Computed values

According to r2SCAN, V₂NbTlO₈ in No. 7 has a density of 4.50 g/cm³, an energy above competing phases of 60 meV/atom and a cohesive energy of 5.80 eV/atom.
According to optB86b-vdW, Te₃I₄Br₄ in No. 12 has a density of 4.77 g/cm³ and an energy above competing phases of 45 meV/atom.
According to r²SCAN+rVV10, Cs2SnP2 in Ibam has a density of 4.05 g/cm³ and a cohesive energy of 2.95 eV/atom.
At the r2SCAN level, Co₂NbYGe₂Si₂ in No. 51 shows a density of 6.73 g/cm³, an energy above competing phases of 231 meV/atom, a cohesive energy of 5.04 eV/atom and a states at Fermi level of 0.34 per eV per atom.
According to r2SCAN, TaK₃O₄ in No. 31 has a density of 3.48 g/cm³, an energy above competing phases of 23 meV/atom and a cohesive energy of 5.17 eV/atom.
At the r2SCAN level, Zn₈CdMo in No. 164 shows a density of 8.14 g/cm³, a cohesive energy of 1.80 eV/atom and a states at Fermi level of 0.252 per eV per atom.
At the r²SCAN+rVV10 level, SnH₂B₂O₅ in No. 8 shows a density of 3.95 g/cm³, an energy above competing phases of 39 meV/atom and a cohesive energy of 5.39 eV/atom.
According to r2SCAN, AuCu3-type Sn₃Th has a density of 9.13 g/cm³, an energy above competing phases of 18 meV/atom, a cohesive energy of 4.31 eV/atom and a states at Fermi level of 0.67 per eV per atom. In the lab, it shows a density of 9.3 g/cm³ (L12, 298 K, X-ray powder diffraction).